Relaxed structures from a DFT study of interstitial O near the interface of amorphous SiO2 on amorphous InGaZnO4

They can include metastable forms and reference structures, such as a clean host or a free molecule. Learned potentials proposed many of the starting structures, and made any amorphous part.

A periodic cell (Ga20In20O151Si35Zn20, charge +1, net moment 1 μB), relaxed in r2SCAN:
246
Lattice="11 0 0 0 11 0 0 0 26.3236" pbc="T T T"
O 6.884 4.533 0.003
Si 9.317 10.075 0.121
O 7.623 9.962 0.182
O 4.711 10.264 0.165
O 6.717 1.882 0.397
O 9.761 0.539 0.496
O 1.547 7.455 0.528
Zn 8.829 2.138 0.607
O 4.645 3.745 0.578
Zn 0.46 5.764 0.579
Ga 6.281 0.149 0.731
O 2.15 2.498 0.737
O 2.04 10.405 0.816
In 5.422 5.791 0.933
O 9.557 5.993 1.018
O 6.67 7.457 1.174
O 9.998 9.021 1.185
In 8.66 7.546 1.94
Ga 0.904 8.724 1.89
Zn 3.014 3.869 1.962
In 1.871 1 2.193
O 9.054 3.199 2.203
O 1.072 4.727 2.209
O 6.081 10.809 2.504
Zn 4.607 9.394 2.607
O 4.305 5.403 2.677
O 2.673 8.454 2.824
Ga 10.695 3.607 2.866
O 10.933 7.483 3.11
O 6.027 2.851 3.165
O 0.719 10.253 3.16
O 3.503 10.929 3.286
O 0.477 2.031 3.384
O 3.173 2.54 3.443
Zn 7.87 2.433 3.478
Zn 3.663 7 3.708
O 8.173 8.528 3.73
Ga 5.553 4.51 3.779
O 7.018 5.631 3.922
Zn 0.811 5.916 3.883
Zn 7.382 10.264 3.892
In 5.025 1.214 3.972
Ga 2.256 9.837 4.136
O 5.134 8.239 4.162
O 8.571 0.787 4.269
O 10.355 4.526 4.503
In 10.662 0.573 4.664
Zn 6.809 7.4 4.843
In 9.972 8.185 4.838
O 2.421 6.166 4.942
Ga 2.576 2.225 5.165
O 6.116 10.899 5.272
O 1.796 0.566 5.4
O 4.777 4.601 5.447
In 8.382 4.904 5.364
O 7.285 3.109 5.592
O 2.727 9.019 5.691
O 10.731 9.803 5.817
O 4.295 1.932 5.927
O 8.644 6.91 5.909
Zn 4.955 9.327 5.887
O 0.237 7.009 6.134
O 1.862 3.574 6.244
O 10.127 1.792 6.348
Zn 10.878 3.589 6.256
Ga 3.154 4.974 6.263
In 7.905 1.194 6.371
Ga 1.956 7.539 6.498
Ga 5.619 3.461 6.71
O 6.12 7.89 6.817
O 8.206 10.272 7.16
In 2.027 10.497 7.244
O 9.447 4.65 7.264
O 3.155 6.423 7.422
Ga 10.026 6.468 7.436
Zn 10.054 9.966 7.628
O 4.265 10.143 7.577
Ga 4.522 0.957 7.657
O 6.158 1.782 7.653
O 6.556 4.865 7.659
Ga 7.361 8.793 7.815
O 4 3.934 7.902
Zn 5.34 6.545 8.09
O 2.776 1.279 8.209
O 1.631 8.625 8.165
Zn 10.4 1.71 8.376
O 8.853 7.668 8.394
O 0.38 0.047 8.508
O 8.497 2.137 8.468
Ga 2.443 3.045 8.512
Ga 7.951 3.978 8.583
O 0.365 6.114 8.745
O 0.608 3.243 8.808
O 9.646 8.684 9.127
In 2.264 6.97 9.399
Ga 6.798 1.432 9.482
O 4.365 7.617 9.476
O 6.817 9.254 9.505
O 5.034 0.706 9.747
Ga 10.774 4.657 9.69
Zn 4.915 4.193 9.85
In 4.734 9.604 9.753
O 6.661 3.263 9.945
O 8.931 4.862 9.913
Zn 0.919 9.651 9.968
O 3.224 3.061 10.277
O 6.201 5.964 10.483
O 3.41 5.602 10.588
In 8.463 9.562 10.802
O 2.834 10.138 10.753
O 7.726 0.694 10.923
O 10.404 10.431 10.888
In 3.195 1.142 10.997
O 1.365 8.031 11.075
Ga 7.897 5.83 11.182
O 0.54 5.002 11.333
Ga 4.747 6.738 11.307
O 9.831 2.578 11.401
Zn 2.366 4.261 11.536
O 8.937 7.269 11.655
Ga 10.657 0.978 11.844
In 7.802 2.715 11.804
O 1.343 1.697 11.984
O 4.752 8.508 12.025
In 0.137 6.922 12.346
O 5.758 2.5 12.369
O 7.645 4.662 12.604
Zn 10.612 3.874 12.654
In 2.688 8.958 12.729
O 7.57 9.456 12.712
O 3.644 1.095 13.086
O 4.553 5.733 13.077
O 9.923 0.084 13.367
O 2.18 6.895 13.388
Zn 7.936 0.22 13.49
Si 5.148 1.52 13.545
O 2.439 4.194 13.47
Zn 8.495 7.894 13.521
Ga 5.752 9.198 13.509
O 10.376 8.423 13.645
O 5.98 0.123 13.667
O 10.255 5.524 13.662
O 1.349 10.191 13.742
In 5.975 4.274 13.871
Si 3.104 5.649 13.905
In 1.937 2.071 14.012
O 8.223 2.086 13.964
O 10.857 2.666 14.141
Si 10.813 9.908 14.123
O 6.671 7.794 14.388
O 4.082 9.24 14.498
O 5.144 2.565 14.76
Si 9.453 2.534 14.961
Si 9.75 5.454 15.198
O 8.65 6.657 15.409
O 9.06 4.022 15.491
O 6.336 5.341 15.522
O 3.409 5.665 15.491
Si 7.002 6.764 15.627
O 10.323 10.036 15.672
O 2.157 2.072 15.979
Si 4.048 9.713 16.076
O 9.684 1.543 16.207
O 0.019 5.662 16.153
O 5.372 10.614 16.28
O 2.736 10.552 16.482
O 7.881 10.738 16.544
Si 9.479 0.001 16.66
O 4.408 3.751 17.05
Si 3.589 5.124 17.017
O 6.633 7.443 17.038
Si 2.483 1.033 17.142
O 4.195 8.473 17.087
Si 6.494 0.192 17.273
O 6.315 1.799 17.387
O 2.094 4.944 17.634
Si 0.573 5.494 17.652
Si 4.972 2.545 17.943
Si 5.239 7.522 17.876
O 3.8 1.43 18.016
O 4.451 6.123 17.965
O 1.268 0.982 18.2
O 9.965 10.746 18.168
O 0.548 6.981 18.299
O 10.595 4.517 18.5
O 6.399 10.57 18.766
Si 10.937 0.708 19.043
O 10.064 2.048 19.303
O 5.709 8.095 19.324
O 5.363 3.115 19.413
O 2.577 8.078 19.637
Si 1.122 7.368 19.746
Si 10.345 3.556 19.777
Si 5.822 9.613 19.927
O 0.326 0.025 20.442
O 3.127 4.045 20.424
O 4.295 9.953 20.364
O 0.133 8.394 20.511
O 1.291 6.014 20.604
O 0.667 3.486 20.696
Si 4.706 3.863 20.668
O 9.121 4.106 20.709
O 5.288 5.364 20.884
Si 3.303 8.8 20.901
Si 1.771 4.565 21.103
Si 0.592 9.719 21.338
O 6.682 9.757 21.283
O 4.044 7.641 21.777
O 2.149 9.536 21.759
O 4.949 3.006 22.018
Si 5.022 6.396 22.099
Si 8.819 3.948 22.29
O 7.53 3.019 22.537
O 6.479 6.964 22.464
O 1.937 4.688 22.701
O 10.782 9.859 22.707
Si 6.705 10.353 22.808
O 6.039 0.826 22.883
O 8.904 8.031 22.874
Si 6.091 2.424 22.994
O 10.153 3.396 23.017
O 8.54 5.391 23.045
O 8.283 10.587 23.142
Si 7.863 6.868 23.245
O 4.389 5.539 23.353
Si 9.415 9.481 23.427
Si 2.937 5.027 23.907
O 6.025 9.376 23.884
O 5.763 2.89 24.517
Si 10.57 3.407 24.585
O 2.377 6.306 24.75
O 0.738 2.317 24.831
O 2.976 3.66 24.797
O 7.593 6.911 24.858
O 9.71 9.437 25.01
O 2.833 9.055 25.1
O 2.995 0.891 25.162
O 10.909 4.898 25.182
O 9.136 3.144 25.341
Si 2.246 2.341 25.439
In 8.715 5.245 25.645
Si 2.757 7.542 25.726
In 6.203 8.427 25.656
Si 3.128 10.441 25.929
Si 5.943 3.204 26.089
O 4.313 7.267 26.218

A periodic cell (Ga20In20O151Si35Zn20), relaxed in r2SCAN:
246
Lattice="11 0 0 0 11 0 0 0 26.3236" pbc="T T T"
O 6.881 4.537 0
Si 9.312 10.068 0.119
O 4.738 10.281 0.091
O 7.62 9.963 0.175
O 6.719 1.882 0.399
O 9.761 0.538 0.46
O 1.536 7.467 0.525
Zn 8.832 2.136 0.61
O 4.643 3.746 0.566
Zn 0.452 5.769 0.585
Ga 6.278 0.149 0.733
O 2.157 2.506 0.727
O 2.077 10.432 0.805
In 5.412 5.79 0.937
O 9.549 6.005 1.009
O 6.665 7.452 1.161
O 9.985 9.022 1.192
Ga 0.89 8.707 1.917
Zn 2.995 3.873 1.973
In 8.647 7.544 1.951
In 1.876 1.002 2.192
O 9.027 3.21 2.195
O 1.051 4.726 2.203
O 6.065 10.782 2.496
O 4.291 5.392 2.672
Zn 4.607 9.373 2.669
O 2.662 8.448 2.833
Ga 10.673 3.605 2.862
O 10.906 7.473 3.114
O 0.713 10.247 3.142
O 5.997 2.84 3.153
O 0.436 2.011 3.335
O 3.498 10.916 3.292
O 3.139 2.528 3.435
Zn 7.847 2.44 3.479
Zn 3.635 6.983 3.722
O 8.148 8.524 3.727
Ga 5.541 4.501 3.783
O 7.008 5.621 3.912
Zn 0.778 5.907 3.906
Zn 7.362 10.257 3.917
In 5.019 1.197 3.98
O 5.119 8.196 4.191
Ga 2.236 9.844 4.151
O 8.544 0.788 4.258
O 10.34 4.518 4.499
In 10.642 0.579 4.655
In 9.939 8.186 4.845
O 2.397 6.145 4.931
Zn 6.795 7.379 4.881
Ga 2.574 2.215 5.173
O 6.073 10.857 5.27
O 1.783 0.556 5.374
O 4.761 4.605 5.447
In 8.369 4.903 5.373
O 7.265 3.111 5.566
O 2.701 8.999 5.694
O 10.729 9.801 5.796
O 4.295 1.931 5.907
O 8.603 6.914 5.901
Zn 4.921 9.281 5.92
O 0.191 6.998 6.126
O 1.86 3.564 6.246
O 10.117 1.807 6.321
Zn 10.874 3.596 6.28
Ga 3.142 4.986 6.273
In 7.926 1.228 6.38
Ga 1.896 7.544 6.528
Ga 5.606 3.473 6.715
O 6.117 7.876 6.869
O 8.226 10.283 7.1
In 1.997 10.493 7.246
O 9.444 4.664 7.256
O 2.997 6.376 7.45
Ga 10.005 6.478 7.462
Ga 4.507 0.953 7.646
O 6.148 1.78 7.633
O 6.601 4.869 7.63
Zn 10.063 9.97 7.627
O 4.241 10.139 7.58
Ga 7.354 8.851 7.797
O 4.005 3.909 7.897
O 2.754 1.288 8.133
O 1.6 8.625 8.168
Zn 5.632 6.551 8.341
Zn 10.385 1.7 8.388
O 8.484 2.151 8.447
O 8.821 7.693 8.384
O 0.371 0.058 8.487
Ga 2.41 3.034 8.47
Ga 7.954 3.972 8.587
O 0.58 3.263 8.766
O 0.323 6.147 8.782
O 9.609 8.708 9.128
In 2.272 6.961 9.405
Ga 6.75 1.456 9.473
O 4.355 7.619 9.475
O 6.794 9.315 9.476
O 4.98 0.734 9.72
Ga 10.777 4.661 9.698
In 4.708 9.615 9.748
Zn 4.834 4.108 9.838
O 6.616 3.299 9.92
O 8.936 4.844 9.913
Zn 0.899 9.651 9.998
O 3.142 3.032 10.252
O 6.289 6.123 10.397
O 3.484 5.555 10.577
In 8.436 9.657 10.787
O 2.829 10.14 10.766
O 7.692 0.726 10.871
O 10.388 10.437 10.918
In 3.173 1.139 11.038
O 1.396 8.003 11.083
Ga 7.934 5.837 11.185
O 0.556 4.99 11.337
Ga 4.782 6.737 11.302
O 9.81 2.565 11.428
Zn 2.373 4.261 11.542
O 8.996 7.243 11.666
In 7.771 2.69 11.812
Ga 10.639 0.966 11.885
O 1.327 1.696 12.019
O 4.763 8.509 12.018
O 5.728 2.501 12.347
In 0.134 6.922 12.346
O 7.601 4.661 12.571
Zn 10.602 3.864 12.651
In 2.7 8.942 12.732
O 7.577 9.471 12.689
O 3.636 1.105 13.112
O 4.583 5.746 13.071
O 9.946 0.098 13.442
O 2.196 6.886 13.398
O 2.479 4.192 13.472
Zn 8.511 7.922 13.489
Ga 5.779 9.216 13.486
Zn 7.946 0.212 13.57
Si 5.151 1.54 13.554
O 5.979 0.136 13.662
O 10.255 5.514 13.664
O 10.396 8.419 13.675
O 1.375 10.171 13.761
In 5.974 4.242 13.895
Si 3.135 5.652 13.9
In 1.944 2.085 14.037
O 8.23 2.111 13.98
O 10.872 2.692 14.168
Si 10.84 9.903 14.15
O 6.699 7.819 14.393
O 4.105 9.232 14.494
O 5.146 2.549 14.792
Si 9.462 2.547 14.972
Si 9.759 5.459 15.203
O 8.67 6.661 15.433
O 9.077 4.03 15.527
O 6.348 5.359 15.515
O 3.438 5.664 15.489
Si 7.023 6.777 15.618
O 10.377 10.025 15.715
O 2.125 2.076 16.014
O 0.044 5.672 16.145
Si 4.07 9.715 16.062
O 9.701 1.546 16.216
O 5.394 10.612 16.28
O 2.762 10.559 16.474
O 7.907 10.739 16.527
Si 9.507 0.002 16.662
Si 3.611 5.132 17.016
O 6.651 7.452 17.036
O 4.424 3.758 17.069
O 4.209 8.481 17.087
Si 2.495 1.027 17.15
Si 6.521 0.193 17.261
O 6.341 1.798 17.397
O 2.114 4.96 17.636
Si 0.594 5.51 17.641
Si 4.992 2.541 17.938
Si 5.258 7.53 17.866
O 3.818 1.429 18.016
O 4.467 6.134 17.967
O 1.301 0.937 18.236
O 9.961 10.758 18.186
O 0.569 7 18.288
O 10.613 4.544 18.503
O 6.435 10.565 18.755
Si 10.946 0.709 19.053
O 10.094 2.066 19.293
O 5.722 8.097 19.323
O 5.38 3.103 19.418
O 2.598 8.11 19.62
Si 1.151 7.385 19.73
Si 10.358 3.574 19.769
Si 5.851 9.616 19.915
O 3.134 4.018 20.423
O 4.329 9.969 20.365
O 0.298 0.036 20.472
O 0.159 8.399 20.509
O 1.34 6.03 20.581
O 0.668 3.512 20.703
Si 4.714 3.852 20.665
O 9.125 4.11 20.701
O 5.277 5.36 20.88
Si 3.325 8.821 20.889
Si 1.789 4.577 21.095
Si 0.605 9.724 21.344
O 6.716 9.762 21.269
O 2.171 9.563 21.744
O 4.049 7.65 21.765
O 4.959 3.002 22.021
Si 5.024 6.402 22.088
Si 8.825 3.952 22.282
O 6.488 6.964 22.434
O 7.54 3.017 22.529
O 1.949 4.715 22.692
O 10.812 9.829 22.727
Si 6.735 10.35 22.797
O 6.062 0.821 22.881
O 8.909 8.026 22.865
Si 6.104 2.42 22.993
O 10.156 3.404 23.015
O 8.539 5.393 23.035
O 8.313 10.587 23.13
Si 7.86 6.87 23.236
O 4.396 5.558 23.353
Si 9.43 9.468 23.429
Si 2.942 5.047 23.905
O 6.06 9.358 23.86
O 5.776 2.886 24.515
Si 10.571 3.419 24.585
O 2.376 6.323 24.745
O 0.743 2.334 24.823
O 2.979 3.677 24.787
O 7.58 6.91 24.845
O 9.706 9.412 25.013
O 2.999 0.909 25.133
O 2.831 9.067 25.09
O 10.906 4.912 25.176
O 9.139 3.15 25.341
Si 2.252 2.356 25.432
In 8.707 5.252 25.643
Si 2.75 7.559 25.728
In 6.192 8.438 25.655
Si 3.143 10.46 25.907
Si 5.946 3.204 26.09
O 4.303 7.276 26.222

A periodic cell (Ga20In20O151Si35Zn20), relaxed in r2SCAN:
246
Lattice="11 0 0 0 11 0 0 0 26.3236" pbc="T T T"
O 6.879 4.544 0.001
Si 9.318 10.08 0.105
O 4.722 10.281 0.129
O 7.623 9.965 0.166
O 6.72 1.89 0.392
O 9.755 0.552 0.452
O 1.546 7.464 0.534
Zn 8.833 2.15 0.622
O 4.642 3.752 0.579
Zn 0.461 5.769 0.59
Ga 6.283 0.157 0.724
O 2.161 2.509 0.75
O 2.056 10.422 0.837
In 5.414 5.795 0.945
O 9.559 6.02 1.003
O 6.662 7.462 1.159
O 10.006 9.041 1.178
In 8.655 7.564 1.924
Ga 0.911 8.728 1.911
Zn 3.011 3.877 1.999
In 1.896 1.013 2.22
O 9.052 3.241 2.19
O 1.075 4.74 2.212
O 6.084 10.809 2.49
O 4.309 5.4 2.689
Zn 4.641 9.396 2.66
O 2.689 8.457 2.829
Ga 10.696 3.621 2.872
O 10.93 7.496 3.109
O 6.007 2.85 3.154
O 0.723 10.236 3.206
O 0.444 2.016 3.335
O 3.521 10.933 3.307
O 3.152 2.528 3.469
Zn 7.869 2.516 3.493
Zn 3.661 6.994 3.723
O 8.162 8.562 3.678
Ga 5.578 4.515 3.792
O 7.035 5.648 3.888
Zn 0.798 5.933 3.909
Zn 7.426 10.314 3.867
In 5.047 1.213 4.01
O 5.126 8.227 4.194
Ga 2.282 9.837 4.15
O 8.568 0.853 4.272
O 10.363 4.558 4.495
In 10.673 0.602 4.683
Zn 6.816 7.416 4.819
In 9.953 8.226 4.821
O 2.424 6.156 4.947
Ga 2.604 2.201 5.214
O 6.146 10.867 5.248
O 1.784 0.553 5.438
In 8.405 4.989 5.389
O 7.322 3.192 5.53
O 4.791 4.59 5.451
O 2.703 9.027 5.71
O 8.587 7.004 5.888
Zn 5.042 9.325 5.932
O 10.356 9.909 5.869
O 4.311 1.895 5.96
O 0.23 7.051 6.099
O 1.88 3.574 6.242
O 10.166 1.878 6.307
Zn 10.902 3.684 6.296
Ga 3.168 4.965 6.271
In 8.011 1.334 6.359
Ga 1.957 7.535 6.501
Ga 5.641 3.483 6.743
O 6.137 7.839 6.842
O 9.499 4.79 7.259
In 2.138 10.511 7.303
O 3.162 6.426 7.415
O 7.76 10.361 7.358
Ga 10.075 6.602 7.504
O 6.262 1.842 7.602
O 6.586 4.907 7.647
O 4.303 10.124 7.585
Ga 4.673 0.926 7.752
Zn 10.192 9.745 7.801
O 4.036 3.961 7.903
Ga 7.478 8.516 7.889
Zn 5.263 6.503 8.077
O 1.574 8.61 8.145
O 2.911 1.28 8.32
Zn 10.479 1.688 8.331
O 9.254 8.1 8.279
O 8.625 2.31 8.407
O 0.451 0.031 8.459
Ga 2.524 3.058 8.554
Ga 7.967 4.054 8.601
O 8.383 10.803 8.648
O 0.68 3.251 8.808
O 0.414 6.112 8.759
Ga 7.119 1.322 9.426
In 2.263 6.989 9.424
O 4.35 7.586 9.482
O 6.861 8.779 9.612
O 5.287 0.603 9.673
Ga 10.789 4.648 9.687
In 4.859 9.537 9.782
O 6.766 3.189 9.916
O 8.948 4.979 9.888
Zn 5.035 4.101 10.025
Zn 1.029 9.726 10.045
O 3.317 3.066 10.323
O 3.358 5.618 10.627
O 6.159 5.842 10.55
O 2.931 10.127 10.72
In 8.43 9.534 10.773
O 10.355 10.344 10.788
In 3.222 1.126 10.963
O 7.823 0.704 11.082
O 1.395 8.054 11.109
Ga 7.895 5.856 11.214
O 9.827 2.615 11.347
O 0.543 4.999 11.333
Ga 4.722 6.7 11.335
Zn 2.368 4.253 11.555
O 8.967 7.298 11.613
Ga 10.57 0.945 11.726
In 7.783 2.76 11.818
O 1.304 1.595 11.889
O 4.753 8.475 12.033
O 5.721 2.565 12.337
In 0.15 6.92 12.348
Zn 10.604 3.869 12.643
O 7.661 4.702 12.642
O 7.536 9.415 12.675
In 2.707 8.929 12.762
O 3.628 1.137 13.046
O 4.533 5.703 13.103
O 9.937 0.096 13.307
Zn 7.908 0.258 13.276
O 2.168 6.876 13.416
Si 5.139 1.562 13.519
O 2.405 4.167 13.484
Zn 8.504 7.924 13.514
Ga 5.776 9.215 13.499
O 5.947 0.143 13.584
O 10.39 8.434 13.63
O 10.252 5.529 13.657
O 1.366 10.202 13.736
O 8.212 2.103 13.936
In 5.969 4.247 13.915
Si 3.081 5.615 13.919
In 1.879 1.983 13.951
O 10.847 2.663 14.125
Si 10.813 9.934 14.079
O 6.682 7.817 14.425
O 4.093 9.235 14.496
O 5.149 2.534 14.784
Si 9.433 2.531 14.933
Si 9.749 5.45 15.192
O 8.664 6.656 15.43
O 9.062 4.02 15.486
O 6.336 5.356 15.54
O 3.385 5.653 15.507
Si 7.016 6.771 15.639
O 10.323 10.057 15.631
O 2.138 2.03 15.924
O 0.028 5.642 16.147
Si 4.062 9.711 16.068
O 9.659 1.548 16.19
O 5.378 10.622 16.264
O 2.74 10.529 16.488
Si 9.477 0.002 16.63
O 7.885 10.716 16.575
Si 3.584 5.123 17.028
Si 2.484 1.026 17.106
O 4.412 3.759 17.062
O 6.656 7.429 17.07
O 4.22 8.475 17.084
Si 6.495 0.191 17.266
O 6.329 1.798 17.401
Si 0.57 5.479 17.646
O 2.092 4.935 17.659
Si 4.975 2.538 17.928
Si 5.251 7.516 17.878
O 3.801 1.427 17.981
O 4.441 6.129 17.975
O 9.993 10.742 18.134
O 1.284 1.001 18.188
O 0.534 6.968 18.295
O 10.59 4.508 18.502
O 6.369 10.568 18.762
Si 10.951 0.703 19.015
O 10.07 2.033 19.302
O 5.697 8.089 19.338
O 5.348 3.093 19.415
O 2.562 8.076 19.629
Si 1.109 7.359 19.738
Si 10.343 3.542 19.773
Si 5.806 9.613 19.924
O 0.341 0.011 20.415
O 3.12 4.038 20.434
O 4.28 9.948 20.374
O 0.117 8.383 20.504
O 1.285 6.012 20.605
O 0.659 3.483 20.703
Si 4.699 3.85 20.665
O 9.114 4.086 20.708
O 5.285 5.35 20.882
Si 3.29 8.788 20.897
Si 1.763 4.563 21.106
Si 0.582 9.712 21.322
O 6.671 9.767 21.277
O 4.029 7.625 21.768
O 2.133 9.515 21.761
O 4.944 3 22.02
Si 5.014 6.387 22.091
Si 8.815 3.942 22.289
O 7.527 3.013 22.544
O 6.471 6.96 22.452
O 1.927 4.693 22.705
O 10.762 9.868 22.684
Si 6.693 10.351 22.806
O 6.029 0.824 22.897
O 8.894 8.03 22.86
Si 6.085 2.424 23
O 10.149 3.398 23.023
O 8.534 5.391 23.03
O 8.27 10.584 23.144
Si 7.854 6.866 23.236
O 4.382 5.537 23.35
Si 9.405 9.479 23.417
Si 2.927 5.038 23.909
O 6.014 9.361 23.869
O 5.756 2.897 24.519
Si 10.566 3.418 24.593
O 2.37 6.325 24.741
O 0.735 2.331 24.846
O 2.968 3.676 24.804
O 7.587 6.913 24.847
O 9.711 9.428 24.997
O 2.822 9.07 25.109
O 2.984 0.904 25.165
O 10.907 4.91 25.182
O 9.132 3.156 25.345
Si 2.244 2.356 25.454
In 8.709 5.255 25.648
Si 2.75 7.554 25.73
In 6.189 8.434 25.653
Si 3.13 10.456 25.936
Si 5.941 3.212 26.093
O 4.306 7.269 26.213

A periodic cell (Ga20In20O151Si35Zn20, charge -1, net moment 1 μB), relaxed in r2SCAN:
246
Lattice="11 0 0 0 11 0 0 0 26.3236" pbc="T T T"
O 6.901 4.568 -0.001
Si 9.337 10.092 0.103
O 4.787 10.325 0.074
O 7.646 9.991 0.164
O 9.78 0.57 0.412
O 6.748 1.918 0.406
O 1.573 7.505 0.542
O 4.668 3.782 0.583
Zn 0.494 5.802 0.616
Ga 6.317 0.183 0.747
Zn 8.871 2.167 0.657
O 2.198 2.541 0.752
O 2.134 10.473 0.817
In 5.452 5.82 0.966
O 9.593 6.047 1.032
O 6.732 7.464 1.17
O 10.019 9.061 1.184
Ga 0.928 8.752 1.947
Zn 3.033 3.918 2.013
In 8.711 7.581 2.002
In 1.937 1.039 2.22
O 9.077 3.259 2.215
O 1.099 4.78 2.234
O 6.12 10.817 2.507
O 4.351 5.429 2.706
Zn 4.667 9.425 2.743
Ga 10.714 3.662 2.907
O 2.671 8.487 2.869
O 10.913 7.536 3.142
O 0.769 10.322 3.128
O 6.048 2.899 3.175
O 3.544 10.953 3.32
O 0.501 2.072 3.352
Zn 7.907 2.525 3.542
O 3.208 2.57 3.462
Zn 3.665 7.024 3.734
Ga 5.609 4.556 3.831
O 8.187 8.554 3.771
In 5.069 1.25 4.004
O 7.077 5.672 4
Zn 0.79 5.971 3.957
Zn 7.429 10.31 3.958
O 8.619 0.837 4.236
O 5.156 8.211 4.203
Ga 2.259 9.891 4.192
O 10.358 4.597 4.521
In 10.707 0.63 4.669
O 2.44 6.185 4.948
Zn 6.831 7.438 4.937
In 9.961 8.245 4.912
Ga 2.645 2.278 5.206
O 6.087 10.88 5.256
O 1.872 0.616 5.4
O 4.832 4.641 5.494
In 8.385 4.968 5.527
O 7.346 3.119 5.563
O 2.784 9.027 5.713
O 10.964 9.815 5.739
O 4.355 1.978 5.962
O 8.635 7 6.033
Zn 4.976 9.325 5.952
O 0.208 7.017 6.16
O 10.224 1.916 6.283
O 1.943 3.627 6.271
Zn 10.957 3.729 6.301
Ga 3.219 5.046 6.31
In 8.023 1.252 6.39
Ga 1.916 7.577 6.508
O 8.436 10.246 6.746
Ga 5.663 3.458 6.754
O 6.22 7.994 6.886
O 9.537 4.739 7.327
In 2.093 10.54 7.257
O 2.959 6.408 7.48
O 6.254 1.745 7.648
O 6.743 4.822 7.611
Ga 9.993 6.658 7.578
Zn 10.193 9.869 7.579
O 4.264 10.194 7.604
Ga 4.589 1 7.736
Ga 7.558 8.947 7.716
O 4.114 3.955 7.954
O 1.593 8.668 8.163
O 2.827 1.346 8.257
Zn 10.54 1.738 8.3
O 0.421 0.053 8.435
O 8.619 2.022 8.438
Zn 5.898 6.573 8.403
O 9.252 8.274 8.377
Ga 2.513 3.132 8.521
Ga 8.035 3.842 8.596
O 0.674 3.325 8.762
O 0.277 6.241 8.889
O 7.005 9.975 9.217
In 2.255 7.054 9.407
Ga 6.944 1.166 9.539
O 4.519 7.622 9.464
O 7.434 7.253 9.58
Ga 10.789 4.675 9.71
In 4.82 9.615 9.716
O 5.05 0.732 9.782
O 6.765 3.101 9.868
O 8.94 4.779 9.928
Zn 5.025 3.965 9.966
Zn 0.964 9.711 9.998
O 3.242 3.116 10.32
O 6.005 5.664 10.55
In 8.474 9.096 10.616
O 10.214 10.254 10.644
O 3.228 5.753 10.669
O 2.882 10.107 10.693
In 3.152 1.134 10.916
Ga 7.88 5.891 11.036
O 7.873 0.804 11.107
O 1.354 8.086 11.135
O 9.883 2.608 11.342
O 0.559 4.964 11.346
Ga 4.664 6.7 11.331
Ga 10.41 0.853 11.587
Zn 2.411 4.298 11.606
O 9.081 7.2 11.657
O 1.213 1.369 11.831
In 7.832 2.85 11.778
O 4.729 8.474 12.015
O 5.712 2.581 12.286
In 0.19 6.859 12.373
O 7.476 9.299 12.473
O 7.6 4.794 12.554
Zn 10.767 3.77 12.672
In 2.678 8.958 12.71
Zn 7.867 0.21 13.035
O 3.62 1.128 12.995
O 4.506 5.747 13.105
O 9.882 0.009 13.229
Ga 5.763 9.206 13.445
O 5.946 0.122 13.503
Si 5.141 1.561 13.461
O 2.361 4.24 13.504
O 2.158 6.951 13.462
Zn 8.505 7.915 13.482
O 10.304 5.445 13.66
O 10.405 8.396 13.656
In 5.939 4.255 13.839
O 1.329 10.246 13.804
In 1.733 1.529 13.915
O 8.209 2.067 13.86
Si 3.053 5.658 13.93
Si 10.753 9.911 14.072
O 10.853 2.549 14.151
O 6.724 7.92 14.476
O 4.068 9.255 14.464
O 5.198 2.512 14.741
Si 9.395 2.481 14.889
Si 9.747 5.397 15.165
O 9.04 3.975 15.444
O 8.666 6.616 15.372
O 6.299 5.391 15.458
O 3.375 5.71 15.522
Si 7.028 6.775 15.612
O 10.27 10.062 15.62
O 2.168 1.897 15.835
Si 4.065 9.68 16.047
O 9.572 1.534 16.189
O 10.993 5.598 16.165
O 5.342 10.646 16.24
O 2.733 10.438 16.552
O 7.845 10.67 16.609
Si 9.426 10.992 16.632
O 4.393 3.755 17.026
Si 3.582 5.133 17.017
O 4.296 8.43 17.031
Si 2.481 0.971 17.083
O 6.713 7.354 17.093
Si 6.457 0.192 17.255
O 6.311 1.8 17.389
Si 0.563 5.454 17.648
O 2.094 4.933 17.663
Si 4.951 2.538 17.899
Si 5.295 7.479 17.869
O 3.78 1.424 17.961
O 4.455 6.109 17.989
O 9.976 10.736 18.128
O 1.266 1.002 18.153
O 0.512 6.946 18.293
O 10.607 4.478 18.527
O 6.315 10.582 18.756
Si 10.952 0.686 19
O 10.081 2.012 19.331
O 5.712 8.084 19.328
O 5.317 3.092 19.391
O 2.546 8.053 19.616
Si 1.091 7.341 19.731
Si 10.361 3.52 19.8
Si 5.791 9.608 19.915
O 4.261 9.923 20.366
O 0.37 10.982 20.387
O 3.13 4.056 20.472
O 0.102 8.366 20.5
O 1.263 6 20.607
O 0.676 3.466 20.735
Si 4.711 3.843 20.663
O 9.131 4.069 20.727
O 5.323 5.334 20.877
Si 3.282 8.756 20.884
Si 1.764 4.567 21.132
Si 0.583 9.692 21.313
O 6.657 9.782 21.267
O 4.035 7.596 21.742
O 2.128 9.473 21.761
O 4.976 2.986 22.011
Si 5.038 6.376 22.079
Si 8.83 3.94 22.31
O 6.487 6.964 22.44
O 7.552 2.996 22.564
O 1.925 4.732 22.727
O 10.767 9.872 22.673
Si 6.701 10.345 22.804
O 6.037 0.818 22.925
O 8.908 8.028 22.855
Si 6.102 2.419 23.015
O 10.167 3.416 23.05
O 8.536 5.394 23.026
O 8.281 10.583 23.123
Si 7.863 6.869 23.238
O 4.403 5.535 23.339
Si 9.413 9.478 23.413
Si 2.947 5.068 23.919
O 6.048 9.334 23.86
O 5.773 2.91 24.528
Si 10.592 3.452 24.619
O 2.995 3.707 24.807
O 2.417 6.363 24.754
O 7.601 6.922 24.846
O 0.764 2.366 24.857
O 9.718 9.428 24.992
O 3.026 0.945 25.139
O 2.872 9.099 25.102
O 10.936 4.949 25.194
O 9.165 3.192 25.383
Si 2.277 2.385 25.459
In 8.735 5.29 25.686
Si 2.787 7.594 25.747
In 6.225 8.462 25.68
Si 3.189 10.497 25.916
Si 5.965 3.233 26.103
O 4.34 7.305 26.245
